La₂PdPtO₅ (P2/m, no. 10); r²SCAN; net moment 0.00 μB per atom